| compound | space group | method | remark | incompressibility [GPa] |
|---|---|---|---|---|
| HfZrSiGeO8 | I-4 | DFT (PBEsol) | - | 236 |
| WMoCo6 | P-6m2 | SevenNet-l3i5 (machine-learned potential) | - | 255 |
| zinc-blende SiGe | - | PET-OMat-S (machine-learned potential) | - | 73 |
| MoGeSi | C2/m | DFT (PBEsol) | - | 199 |
| In3AlGa2Se6 (indium aluminum gallium selenide) | Cm | MACE-MPA-0+D3(BJ) (machine-learned potential) | doubtful: it relaxed to a cell whose proportions differ from the given one's by over 8% | 23 |
| Co3NiSi8 | Pm-3m | GFN1-xTB (tight binding) | - | 145 |
| intermetallic CrMo3 | Fm-3m | MACE-MPA-0 (machine-learned potential) | - | 303 |
| Mg2Zn2SiGeO8 | Imm2 | SevenNet-0 (machine-learned potential) | - | 172 |